DFT results

Within HSE, the Ca_Ga-Mn_Ga associate in GaN (net magnetization 4 μB (q = -1), 5 μB (q = -2)) (remark: the pair isn't bound at some charges; from an extrapolated curve; such barriers missed their lab check, and real ones can be far lower) is found to have a classical hole trapping barrier from configuration-coordinate potential energy curves, defect charge -2 before capture of 1.60 eV. Ge on Si's site next to Ge on Si's site in beta-Si3N4 (P63/m) (net spin 1 μB at charge -1 and 0 μB at charge -2, in a metastable form at charge -1) was studied in r²SCAN (remark: it has rearranged away from the named sites; one charge is never the lowest (negative U); such barriers missed their lab check, and real ones can be far lower), where its classical electron-capture energy barrier from the crossing of the configuration-coordinate curves, initial charge -1 equals 0.14 eV, its Marcus electron-capture barrier, q = -1 equals 0.28 eV and its Marcus barrier for valence-band hole capture by the -2 charge state equals 0.33 eV. Within DD-r2SCAN, the Ba_Hf-V_O associate in monoclinic HfO2 (O site with Hf coordination number 3 and average bond distance 2.08 Å, supercell moment 1 μB for charge -1, 0 μB for charge -2) (remark: such barriers missed their lab check, and real ones can be far lower) is found to have a classical electron-capture energy barrier from the crossing of the configuration-coordinate curves, initial charge -1 of 0.00 eV and a Marcus electron-capture barrier, q = -1 of 0.00 eV. The C_Si-Na_i associate in Si (net magnetization 0 μB (q = +1), 1 μB (q = 0)) was studied in DD-r2SCAN (remark: a lower electronic state was found; one charge is never the lowest (negative U); the pair isn't bound at some charges; one vibration describes it poorly; such barriers missed their lab check, and real ones can be far lower), where its classical hole trapping barrier from configuration-coordinate potential energy curves, defect charge 0 before capture equals 0.01 eV. Within HISS, the point defect Zn_Ti in anatase (TiO2) (net magnetization 2 μB (q = +2), 1 μB (q = +1)) (remark: the same atoms are lower as another defect; such barriers missed their lab check, and real ones can be far lower) is found to have a classical electron-capture energy barrier from the crossing of the configuration-coordinate curves, initial charge +2 of 0.46 eV. The point defect C_i in 3C-SiC (net magnetization 1 μB (q = +1), 2 μB (q = 0)) was studied in r²SCAN (remark: the spin is unsure; the carrier changes its orbital on the way; from an extrapolated curve; such barriers missed their lab check, and real ones can be far lower), where its classical hole trapping barrier from configuration-coordinate potential energy curves, defect charge 0 before capture equals 0.37 eV. Within r²SCAN, the point defect Mo_Al in AlN (net magnetization 4 μB (q = -1), 5 μB (q = -2)) (remark: such barriers missed their lab check, and real ones can be far lower) is found to have a classical electron-capture energy barrier from the crossing of the configuration-coordinate curves, initial charge -1 of 0.07 eV and a Marcus electron-capture barrier, q = -1 of 0.07 eV. The H_i-O_i associate in bixbyite In2O3 (spin magnetic moments of 1 and 0 μB in charge states +2 and +1, respectively, metastable in charge state +1) was studied in DD-r2SCAN (remark: the pair isn't bound at some charges; such barriers missed their lab check, and real ones can be far lower), where its classical electron-capture energy barrier from the crossing of the configuration-coordinate curves, initial charge +2 equals 0.10 eV and its Marcus electron-capture barrier, q = +2 equals 0.18 eV.